According to mBEEF, SnInAg (space group C2/m) (+2% [001] uniaxial strain) has a density of states within about 0.2 eV of the Fermi energy of 0.446 states/eV per atom.